Relaxed structures from a DFT study of interstitial O near the interface of monoclinic HfO2(001) on amorphous SiO2

They can include metastable forms and reference structures, such as a clean host or a free molecule. Learned potentials proposed many of the starting structures, and made any amorphous part.

A periodic cell (Hf50O179Si39), relaxed in r2SCAN:
268
Lattice="11.4649 0 0 0.1224 11.5557 0 0 0 26.6217" pbc="T T T"
O 0.59 4.056 0.006
O 10.493 1.857 0.074
O 2.96 8.634 0.057
O 7.995 8.895 0.142
O 3.464 11.328 0.06
O 1.172 6.779 0.24
O 6.175 4.175 0.303
O 0.69 9.446 0.285
O 2.805 2.296 0.518
O 7.452 0.288 0.619
O 9.719 5.333 0.569
O 5.58 7.028 0.709
Hf 5.685 11.412 0.711
Hf 3.675 6.815 0.935
Hf 10.161 9.126 0.968
Hf 0.794 2.192 1.196
Hf 7.779 4.52 1.245
Hf 9.116 0.834 1.398
Hf 4.741 3.215 1.389
Hf 2.443 10.113 1.513
Hf 0.236 5.464 1.553
O 1.187 0.301 1.747
Hf 6.915 8.021 1.69
O 8.326 2.722 1.816
O 3.647 4.941 1.76
O 5.9 9.723 1.894
O 10.631 7.231 2.019
O 5.502 1.475 2.361
O 10.139 10.767 2.385
O 0.974 3.727 2.518
O 7.789 6.171 2.493
O 3.283 8.34 2.52
O 11.471 8.357 2.463
O 10.824 1.769 2.723
O 3.925 10.992 2.711
O 6.316 4.044 2.822
O 8.704 8.644 2.761
O 1.646 6.216 2.862
O 3.592 2.876 3.237
O 10.348 5.073 3.2
O 8.131 0.567 3.285
O 1.444 9.889 3.371
O 5.884 7.567 3.47
Hf 0.221 0.028 3.666
Hf 7.139 2.304 3.696
Hf 2.628 4.618 3.727
Hf 4.817 9.331 3.731
Hf 9.451 6.913 3.813
Hf 3.984 1.06 4.016
Hf 1.65 7.945 4.07
Hf 8.669 10.307 4.09
Hf 10.857 3.351 4.153
Hf 6.304 5.691 4.179
O 1.946 0.864 4.373
O 8.859 3.026 4.522
O 4.331 5.382 4.49
O 6.652 10.003 4.457
O 11.191 7.348 4.71
O 5.868 1.307 5.035
O 10.55 10.527 5.027
O 1.298 3.631 5.098
O 8.21 5.901 5.144
O 3.609 8.239 5.123
O 11.15 1.446 5.337
O 4.359 10.715 5.321
O 6.601 3.771 5.394
O 2.071 6.055 5.431
O 8.938 8.364 5.408
O 3.601 2.035 5.912
O 1.32 8.93 5.907
O 8.277 11.283 5.926
O 10.49 4.383 5.968
O 5.951 6.603 6.052
Hf 1.596 1.738 6.283
Hf 6.267 10.948 6.287
Hf 8.479 4.03 6.37
Hf 3.911 6.36 6.377
Hf 10.832 8.574 6.385
Hf 9.903 0.394 6.711
Hf 5.316 2.744 6.725
Hf 3.079 9.63 6.707
Hf 0.766 5.065 6.792
Hf 7.68 7.336 6.826
O 2.109 11.423 7.005
O 8.973 2.215 7.141
O 4.367 4.532 7.144
O 6.714 9.122 7.116
O 11.338 6.852 7.319
O 10.868 10.258 7.648
O 6.207 1.033 7.657
O 1.648 3.351 7.707
O 8.566 5.637 7.792
O 3.995 7.957 7.753
O 4.76 10.513 7.915
O 0.098 1.278 7.951
O 7.016 3.608 8.007
O 2.444 5.911 8.056
O 9.343 8.171 8.064
O 8.82 0.064 8.524
O 4.277 2.424 8.547
O 1.988 9.28 8.492
O 11.14 4.686 8.637
O 6.648 7.023 8.698
Hf 7.908 1.855 8.915
Hf 5.647 8.806 8.943
Hf 1.082 11.098 8.872
Hf 3.32 4.204 8.981
Hf 10.23 6.495 9.107
Hf 4.699 0.584 9.28
Hf 0.157 2.877 9.377
Hf 9.372 9.821 9.37
Hf 7.096 5.192 9.452
Hf 2.48 7.547 9.459
O 2.7 0.244 9.654
O 7.382 9.517 9.737
O 9.632 2.42 9.881
O 5.091 4.879 9.87
O 0.528 7.071 9.963
O 11.255 10.116 10.206
O 6.587 0.822 10.256
O 2.021 3.162 10.304
O 8.956 5.365 10.428
O 4.415 7.725 10.39
O 0.458 0.976 10.547
O 7.328 3.278 10.546
O 5.124 10.223 10.51
O 2.827 5.588 10.65
O 9.686 7.903 10.755
O 4.314 1.601 11.073
O 2.102 8.836 11.111
O 8.964 10.941 11.147
O 11.252 3.849 11.273
Hf 2.311 1.2 11.527
O 6.708 6.106 11.534
Hf 9.213 3.608 11.606
Hf 4.703 5.908 11.641
Hf 7.055 10.441 11.61
Hf 0.113 8.237 11.733
Hf 6.126 2.177 11.8
Hf 10.752 11.524 11.836
Hf 3.847 9.454 11.903
Hf 1.551 4.579 12.042
Hf 8.412 7.013 12.393
O 7.524 8.744 12.388
O 3.022 11.133 12.351
O 5.004 3.839 12.493
O 1.465 6.873 12.592
O 11.003 9.828 12.722
O 9.637 1.64 12.803
O 7.206 0.651 12.886
O 2.537 2.877 12.852
O 4.009 7.706 13.013
O 0.701 0.655 13.145
O 7.603 3.055 13.058
O 9.356 4.915 13.111
O 5.454 10.492 13.089
O 10.486 7.055 13.192
O 3.29 5.384 13.288
O 4.773 1.579 13.618
Si 3.994 3.087 13.552
Si 2.719 6.877 13.609
Si 8.247 1.687 13.653
O 0.483 4.769 13.674
Si 10.59 5.566 13.958
Si 5.033 0.029 14.248
O 1.603 9.819 14.273
O 8.088 6.918 14.377
Si 0.842 11.292 14.466
O 3.888 3.514 15.062
O 2.3 7.401 15.088
O 3.933 11.006 15.092
O 10.796 11.042 15.051
O 8.208 1.658 15.277
O 6.141 0.229 15.397
Si 1.6 8.795 15.546
O 8.951 9.138 15.534
O 10.408 5.369 15.559
O 1.537 0.416 15.714
Si 8.245 7.676 15.774
O 11.511 8.648 15.948
Si 10.344 9.793 15.994
Si 6.894 1.373 16.238
Si 2.907 11.116 16.319
O 6.003 2.729 16.426
O 6.787 7.851 16.427
Si 4.615 3.58 16.49
O 2.427 9.598 16.702
O 4.807 5.154 16.786
O 9.079 6.942 16.989
Si 10.283 5.87 17.089
O 3.54 2.973 17.521
O 10.225 10.354 17.489
O 3.432 0.319 17.577
O 0.208 6.56 17.557
O 7.214 0.784 17.708
O 4.596 7.709 17.674
Si 6.105 8.322 17.795
Si 4.243 6.143 17.945
O 6.329 9.911 17.872
O 2.666 5.971 18.144
O 10.03 4.725 18.254
Si 3.094 1.692 18.381
O 1.519 1.705 18.707
Si 7.044 11.087 18.724
Si 1.246 6.373 18.774
Si 10.075 10.598 19.064
O 6.69 7.714 19.197
O 5.033 5.666 19.273
O 8.48 10.692 19.383
O 10.751 0.386 19.456
O 1.383 7.74 19.608
O 3.998 1.743 19.703
Si 10.74 4.405 19.711
O 0.687 5.202 19.739
Si 0.399 1.478 19.861
O 10.777 9.386 19.885
O 5.963 11.391 19.884
O 11.041 2.852 19.995
Si 6.191 6.451 20.075
O 7.44 5.485 20.355
O 1.841 10.153 20.445
Si 0.758 8.935 20.471
Si 4.841 0.801 20.699
O 9.845 4.883 20.976
O 1.195 1.016 21.22
O 5.862 1.733 21.523
O 5.518 6.848 21.507
O 3.698 0.01 21.571
Si 8.373 5.03 21.594
Si 2.216 11.252 21.593
O 5.268 4.219 21.999
O 0.564 8.489 22.021
O 7.79 3.602 22.163
Si 6.284 3.017 22.384
Si 5.081 5.723 22.587
O 8.337 6.189 22.752
O 1.743 10.601 23.024
O 3.582 5.854 23.11
Si 0.79 9.306 23.398
O 6.097 2.494 23.916
O 6.034 5.839 23.892
Si 7.429 6.607 24.049
O 10.831 9.778 23.989
O 10.177 0.685 24.295
O 1.727 4.678 24.314
O 7.153 8.169 24.308
O 11.226 3.001 24.379
Si 3.233 5.182 24.55
O 1.415 8.325 24.525
O 8.316 10.413 24.494
O 3.557 1.451 24.572
O 10.742 5.53 24.775
Si 9.847 10.76 24.79
Si 4.837 2.445 24.905
O 4.16 3.903 24.933
Si 0.352 4.363 25.025
Si 11.103 1.627 25.179
Si 7.312 9.435 25.329
O 8.184 6.03 25.376
O 1.147 1.112 25.659
O 3.435 6.221 25.714
O 5.972 10.218 25.734
Si 9.737 6.247 25.817
Si 2.787 1.112 25.961
O 10.177 7.758 26.045
Si 1.468 8.213 26.136
O 5.227 1.842 26.376
O 9.99 10.808 26.416

A periodic cell (Hf50O179Si39, charge -1, net moment 1 μB), relaxed in r2SCAN:
268
Lattice="11.4649 0 0 0.1224 11.5557 0 0 0 26.6217" pbc="T T T"
O 0.558 4.101 0.004
O 2.808 8.642 0.048
O 7.94 8.757 0.12
O 10.344 1.957 0.213
O 1.114 6.789 0.202
O 3.598 11.286 0.242
O 6.044 4.272 0.385
O 9.771 5.468 0.482
O 2.83 2.331 0.591
O 5.336 7.113 0.636
O 0.56 9.372 0.613
O 7.467 0.278 0.663
Hf 7.896 4.332 0.819
Hf 5.723 11.354 0.777
Hf 3.458 6.755 0.896
Hf 9.956 9.057 1.007
Hf 0.726 2.237 1.109
Hf 9.112 0.79 1.493
Hf 4.728 3.2 1.452
Hf 0.131 5.589 1.571
Hf 6.799 7.841 1.635
Hf 2.433 10.046 1.565
O 1.239 0.317 1.74
O 3.583 4.911 1.789
O 8.236 2.7 1.894
O 5.898 9.665 1.927
O 10.625 7.394 2.009
O 7.734 6.051 2.333
O 5.443 1.379 2.409
O 0.896 3.764 2.504
O 10.125 10.666 2.466
O 3.267 8.326 2.551
O 10.843 1.712 2.744
O 8.565 8.648 2.731
O 1.657 6.28 2.823
O 3.856 10.9 2.845
O 6.115 3.924 2.933
O 10.334 5.11 3.218
O 8.118 0.532 3.348
O 3.511 2.827 3.28
O 1.255 9.742 3.302
O 5.864 7.491 3.451
Hf 7.121 2.311 3.708
Hf 2.605 4.601 3.684
Hf 9.461 6.942 3.668
Hf 4.854 9.295 3.747
Hf 0.306 11.532 3.686
Hf 3.973 1.024 4.039
Hf 10.858 3.345 4.126
Hf 6.311 5.601 4.114
Hf 1.747 7.915 4.128
Hf 8.643 10.263 4.12
O 1.921 0.761 4.401
O 8.864 3.018 4.525
O 4.298 5.368 4.498
O 6.643 9.976 4.498
O 11.195 7.542 4.566
O 5.851 1.286 5.076
O 1.292 3.606 5.096
O 8.202 5.896 5.084
O 10.542 10.527 5.073
O 3.631 8.216 5.154
O 11.135 1.438 5.346
O 6.614 3.75 5.428
O 2.039 6.058 5.421
O 8.928 8.36 5.382
O 4.37 10.683 5.375
O 3.583 2.008 5.936
O 1.348 8.94 5.939
O 10.498 4.375 5.953
O 5.949 6.567 6.038
O 8.271 11.256 5.967
Hf 1.58 1.72 6.28
Hf 8.489 4.036 6.348
Hf 10.831 8.591 6.343
Hf 6.261 10.941 6.315
Hf 3.928 6.33 6.361
Hf 9.893 0.395 6.722
Hf 5.311 2.72 6.727
Hf 3.097 9.626 6.737
Hf 0.767 5.043 6.779
Hf 7.675 7.315 6.768
O 2.118 11.42 7.04
O 6.701 9.095 7.119
O 8.97 2.221 7.154
O 4.359 4.508 7.151
O 11.306 6.833 7.243
O 6.209 1.029 7.688
O 1.645 3.337 7.716
O 10.87 10.256 7.659
O 8.57 5.64 7.771
O 3.998 7.938 7.771
O 0.094 1.276 7.961
O 7.016 3.609 8.02
O 2.437 5.902 8.049
O 9.342 8.176 8.042
O 4.772 10.504 7.953
O 8.827 0.07 8.548
O 2.001 9.282 8.518
O 4.275 2.414 8.564
O 11.138 4.687 8.631
O 6.654 7.01 8.692
Hf 7.909 1.861 8.92
Hf 5.662 8.787 8.947
Hf 1.083 11.095 8.877
Hf 3.316 4.194 8.975
Hf 10.224 6.502 9.067
Hf 4.702 0.579 9.298
Hf 0.154 2.879 9.375
Hf 7.097 5.187 9.437
Hf 2.491 7.537 9.447
Hf 9.374 9.811 9.359
O 2.701 0.234 9.68
O 7.386 9.517 9.743
O 9.633 2.427 9.898
O 5.09 4.881 9.87
O 0.521 7.094 9.922
O 11.253 10.11 10.213
O 6.589 0.821 10.274
O 2.015 3.158 10.311
O 8.957 5.375 10.427
O 4.42 7.715 10.404
O 5.133 10.214 10.529
O 0.453 0.977 10.551
O 7.329 3.281 10.555
O 2.82 5.585 10.641
O 9.68 7.91 10.738
O 4.313 1.599 11.091
O 2.105 8.84 11.111
O 8.96 10.94 11.153
O 11.25 3.865 11.275
Hf 2.307 1.198 11.533
O 6.709 6.108 11.545
Hf 9.214 3.628 11.612
Hf 4.704 5.914 11.63
Hf 7.054 10.445 11.615
Hf 0.111 8.251 11.703
Hf 6.128 2.182 11.803
Hf 10.742 11.528 11.832
Hf 3.84 9.462 11.908
Hf 1.551 4.582 12.034
Hf 8.414 7.018 12.383
O 7.529 8.746 12.395
O 3.023 11.141 12.379
O 5 3.841 12.486
O 1.458 6.879 12.57
O 11.006 9.832 12.718
O 9.635 1.649 12.813
O 7.204 0.661 12.898
O 2.53 2.882 12.856
O 3.996 7.729 13.031
O 0.692 0.661 13.145
O 7.6 3.071 13.063
O 9.376 4.912 13.145
O 5.458 10.498 13.104
O 10.486 7.067 13.172
O 3.288 5.4 13.272
Si 3.991 3.093 13.543
O 4.758 1.585 13.629
Si 2.705 6.887 13.596
Si 8.243 1.703 13.658
O 0.497 4.782 13.678
Si 10.614 5.595 13.964
Si 5.016 0.035 14.255
O 1.587 9.819 14.272
O 8.084 6.916 14.375
Si 0.823 11.289 14.458
O 3.897 3.552 15.043
O 10.771 11.044 15.036
O 2.263 7.394 15.078
O 3.921 10.995 15.1
O 8.19 1.686 15.284
O 6.112 0.264 15.411
Si 1.57 8.79 15.539
O 8.912 9.144 15.54
O 10.497 5.479 15.584
O 1.515 0.409 15.71
Si 8.216 7.674 15.772
O 11.475 8.648 15.929
Si 10.313 9.798 15.981
Si 6.873 1.41 16.24
Si 2.883 11.106 16.316
O 5.988 2.773 16.443
O 6.754 7.813 16.431
Si 4.588 3.615 16.485
O 2.394 9.59 16.701
O 4.719 5.192 16.801
O 9.043 6.953 16.998
Si 10.291 5.939 17.12
O 3.498 2.979 17.479
O 10.201 10.377 17.469
O 3.404 0.315 17.573
O 7.201 0.805 17.701
O 0.137 6.7 17.704
O 4.572 7.742 17.692
Si 6.1 8.307 17.808
O 6.381 9.889 17.851
Si 4.177 6.186 17.968
O 10.041 4.744 18.233
O 2.598 6.087 18.198
Si 3.08 1.704 18.357
O 1.507 1.734 18.684
Si 7.047 11.093 18.701
Si 1.194 6.443 18.898
Si 10.07 10.62 19.047
O 6.649 7.689 19.222
O 4.959 5.673 19.285
O 10.764 0.395 19.439
O 8.48 10.728 19.378
O 4.018 1.776 19.653
Si 10.713 4.409 19.705
Si 0.396 1.501 19.844
O 0.665 5.191 19.772
O 5.934 11.372 19.831
O 1.321 7.722 19.865
O 10.763 9.401 19.852
O 11.005 2.854 19.971
Si 6.134 6.423 20.097
O 7.369 5.426 20.338
O 1.822 10.192 20.489
Si 4.864 0.83 20.647
Si 0.694 9.017 20.586
O 9.79 4.877 20.95
O 1.214 1.074 21.193
O 5.932 1.739 21.428
O 3.725 0.07 21.535
O 5.472 6.791 21.539
Si 8.322 5.016 21.583
Si 2.245 11.324 21.595
O 5.237 4.161 22.016
O 7.769 3.599 22.206
O 0.363 8.79 22.157
Si 6.273 2.972 22.397
Si 5.039 5.656 22.622
O 8.281 6.215 22.693
O 3.528 5.775 23.121
O 1.852 10.732 23.054
Si 0.695 9.657 23.495
O 6.033 2.347 23.876
O 6.027 5.766 23.902
Si 7.386 6.613 24.008
O 10.897 10.499 24.019
O 1.672 4.417 24.246
O 6.994 8.152 24.253
O 10.895 3.064 24.501
Si 3.143 5.028 24.521
O 8.356 10.241 24.52
O 9.285 1.053 24.594
O 1.169 8.616 24.634
O 3.519 1.346 24.697
O 10.848 5.654 24.718
Si 4.817 2.355 24.928
O 4.157 3.814 24.851
Si 9.679 11.049 24.922
Si 0.28 4.338 25.016
O 8.238 6.16 25.312
Si 7.269 9.36 25.319
Si 9.691 2.404 25.364
O 3.278 6.048 25.71
Si 9.804 6.361 25.73
O 8.498 3.379 25.753
O 5.982 10.2 25.758
O 10.243 7.886 25.941
O 1.213 0.859 26.036
Si 2.863 1.048 26.155
Si 1.255 8.291 26.21
O 5.249 1.832 26.415
O 9.927 10.87 26.523

A periodic cell (Hf50O179Si39, charge -1, net moment 1 μB), relaxed in r2SCAN:
268
Lattice="11.4649 0 0 0.1224 11.5557 0 0 0 26.6217" pbc="T T T"
O 10.539 1.839 0.111
O 0.616 4.062 0.054
O 2.874 8.656 0.101
O 3.462 11.31 0.118
O 1.202 6.753 0.235
O 7.951 8.863 0.152
O 6.088 4.173 0.29
O 2.773 2.278 0.495
O 9.759 5.34 0.517
O 0.597 9.352 0.541
O 7.454 0.288 0.664
Hf 5.675 11.428 0.741
O 5.415 7.024 0.835
Hf 3.494 6.777 0.974
Hf 9.992 9.054 1.024
Hf 7.784 4.601 1.064
Hf 0.806 2.266 1.239
Hf 9.122 0.857 1.41
Hf 4.734 3.22 1.392
Hf 0.094 5.606 1.553
Hf 2.413 10.113 1.563
Hf 6.827 7.989 1.679
O 1.204 0.335 1.802
O 8.314 2.782 1.753
O 3.581 4.891 1.765
O 5.873 9.736 1.921
O 10.678 7.412 2.072
O 5.485 1.481 2.395
O 7.772 6.176 2.422
O 10.133 10.745 2.428
O 0.903 3.811 2.554
O 3.299 8.392 2.588
O 10.823 1.782 2.757
O 6.27 4.065 2.809
O 1.707 6.31 2.827
O 8.619 8.703 2.753
O 3.883 10.996 2.785
O 8.154 0.624 3.299
O 3.52 2.861 3.25
O 10.349 5.157 3.264
O 1.249 9.758 3.296
O 5.933 7.607 3.535
Hf 0.218 0.028 3.661
Hf 7.141 2.364 3.658
Hf 2.617 4.644 3.697
Hf 9.51 7.001 3.721
Hf 4.851 9.366 3.754
Hf 3.987 1.079 4.039
Hf 1.777 7.95 4.134
Hf 8.674 10.352 4.096
Hf 10.863 3.388 4.154
Hf 6.328 5.697 4.153
O 1.947 0.799 4.431
O 8.86 3.08 4.505
O 4.326 5.421 4.477
O 6.665 10.077 4.465
O 11.237 7.566 4.606
O 5.879 1.352 5.045
O 1.311 3.651 5.117
O 8.223 5.946 5.119
O 10.553 10.569 5.065
O 3.655 8.26 5.172
O 11.153 1.487 5.353
O 6.603 3.807 5.386
O 2.066 6.092 5.433
O 8.954 8.408 5.395
O 4.38 10.738 5.363
O 3.603 2.056 5.929
O 1.37 8.989 5.944
O 8.288 11.321 5.945
O 10.503 4.4 5.983
O 5.964 6.592 6.071
Hf 1.598 1.751 6.289
Hf 8.486 4.074 6.344
Hf 6.288 10.982 6.3
Hf 3.939 6.369 6.376
Hf 10.855 8.633 6.356
Hf 9.915 0.432 6.715
Hf 5.33 2.763 6.716
Hf 3.114 9.665 6.748
Hf 0.782 5.076 6.793
Hf 7.704 7.358 6.783
O 8.973 2.252 7.138
O 4.364 4.54 7.145
O 6.714 9.135 7.104
O 2.144 11.459 7.059
O 11.324 6.868 7.258
O 6.22 1.064 7.669
O 1.661 3.366 7.728
O 10.888 10.293 7.664
O 8.583 5.667 7.78
O 4.011 7.968 7.779
O 4.789 10.535 7.945
O 0.106 1.304 7.967
O 7.021 3.642 8.002
O 9.357 8.206 8.049
O 2.452 5.93 8.056
O 8.832 0.094 8.535
O 2.017 9.31 8.526
O 4.291 2.441 8.56
O 11.161 4.715 8.645
O 6.673 7.044 8.7
Hf 7.915 1.883 8.905
Hf 5.671 8.815 8.943
Hf 1.094 11.122 8.887
Hf 3.325 4.214 8.978
Hf 10.236 6.524 9.076
Hf 4.711 0.605 9.291
Hf 0.169 2.901 9.382
Hf 7.108 5.215 9.437
Hf 9.389 9.844 9.36
Hf 2.499 7.562 9.457
O 2.714 0.257 9.686
O 7.4 9.542 9.732
O 9.643 2.443 9.88
O 5.101 4.899 9.866
O 0.534 7.112 9.932
O 11.267 10.128 10.219
O 6.598 0.838 10.261
O 2.033 3.172 10.321
O 8.966 5.384 10.421
O 4.432 7.733 10.405
O 7.334 3.294 10.546
O 5.14 10.229 10.521
O 0.467 0.993 10.566
O 2.832 5.598 10.646
O 9.695 7.917 10.744
O 4.325 1.607 11.096
O 2.112 8.845 11.124
O 8.973 10.957 11.15
O 11.259 3.865 11.277
Hf 2.322 1.203 11.545
O 6.717 6.114 11.533
Hf 9.219 3.623 11.599
Hf 4.713 5.918 11.632
Hf 7.065 10.452 11.607
Hf 0.119 8.252 11.72
Hf 6.14 2.189 11.802
Hf 10.757 11.532 11.844
Hf 3.857 9.461 11.908
Hf 1.566 4.581 12.04
Hf 8.419 7.019 12.377
O 7.536 8.752 12.381
O 3.029 11.138 12.377
O 5.013 3.84 12.498
O 1.466 6.873 12.574
O 11 9.832 12.728
O 9.643 1.646 12.816
O 7.21 0.659 12.889
O 2.546 2.879 12.872
O 4.007 7.716 13.023
O 7.612 3.065 13.066
O 9.368 4.923 13.104
O 5.464 10.49 13.089
O 0.693 0.642 13.173
O 10.489 7.066 13.189
O 3.296 5.389 13.274
O 4.776 1.577 13.641
Si 4.008 3.089 13.561
Si 2.717 6.876 13.595
Si 8.25 1.694 13.661
O 0.496 4.778 13.673
Si 10.602 5.575 13.948
Si 5.027 0.018 14.25
O 1.589 9.789 14.277
O 8.056 6.894 14.357
Si 0.827 11.26 14.48
O 3.923 3.544 15.065
O 2.286 7.367 15.081
O 3.929 10.977 15.088
O 10.786 11.005 15.084
O 8.195 1.648 15.286
O 6.14 0.194 15.397
O 10.413 5.374 15.547
Si 1.585 8.756 15.543
O 8.931 9.094 15.514
O 1.531 0.373 15.729
Si 8.206 7.641 15.759
O 11.496 8.6 15.939
Si 10.322 9.737 15.996
Si 6.889 1.331 16.249
Si 2.903 11.066 16.317
O 6.75 7.822 16.416
O 5.986 2.675 16.463
Si 4.604 3.538 16.517
O 2.42 9.549 16.698
O 4.806 5.094 16.878
O 9.03 6.898 16.975
Si 10.246 5.842 17.083
O 3.493 2.9 17.492
O 10.175 10.25 17.504
O 3.432 0.253 17.582
O 0.145 6.549 17.598
O 7.213 0.71 17.705
O 4.57 7.651 17.698
Si 6.087 8.243 17.814
O 6.299 9.835 17.915
Si 4.195 6.097 18.003
O 2.608 5.934 18.134
O 9.99 4.661 18.207
Si 3.056 1.626 18.368
O 1.476 1.611 18.666
Si 7.014 11.03 18.736
Si 1.193 6.307 18.798
Si 10.03 10.495 19.079
O 6.688 7.589 19.184
O 10.725 0.275 19.449
O 4.922 5.645 19.369
O 8.44 10.621 19.404
O 3.938 1.697 19.701
Si 10.685 4.312 19.667
O 0.641 5.093 19.71
O 1.329 7.635 19.687
Si 0.356 1.392 19.823
O 10.978 2.752 19.912
O 10.708 9.274 19.904
O 5.93 11.377 19.877
Si 6.172 6.356 20.11
O 7.382 5.317 20.3
O 1.749 10.075 20.447
Si 0.686 8.844 20.519
Si 4.763 0.736 20.698
O 9.785 4.76 20.93
O 1.153 0.961 21.187
Si 8.299 4.812 21.545
O 3.749 11.458 21.524
O 5.706 1.648 21.603
O 5.6 6.798 21.562
Si 2.144 11.183 21.577
O 7.784 3.325 22.023
O 5.337 4.197 22.073
O 0.5 8.44 22.077
Si 6.259 2.913 22.411
Si 5.164 5.703 22.687
O 8.152 5.841 22.773
O 1.677 10.57 23.019
O 3.629 5.827 23.128
Si 0.704 9.303 23.432
O 6.11 2.428 23.959
O 6.048 5.83 24.011
O 10.757 9.819 23.983
Si 7.509 6.578 24.179
O 9.182 7.198 24.164
O 1.735 4.698 24.337
O 10.086 0.696 24.36
O 11.343 2.916 24.412
O 6.892 8.096 24.458
O 8.251 10.348 24.507
O 3.562 1.386 24.601
Si 3.253 5.165 24.565
O 1.31 8.392 24.618
O 10.723 5.396 24.78
Si 9.765 10.753 24.828
Si 4.829 2.402 24.928
O 4.139 3.848 24.92
Si 0.385 4.312 25.068
Si 11.122 1.56 25.211
Si 7.222 9.397 25.344
O 1.14 0.959 25.647
Si 9.658 6.269 25.643
O 8.007 5.833 25.655
O 3.466 6.181 25.747
O 5.935 10.252 25.777
Si 2.761 1.058 25.977
O 10.215 7.71 26.163
Si 1.364 8.239 26.221
O 5.219 1.819 26.408
O 9.949 10.781 26.444
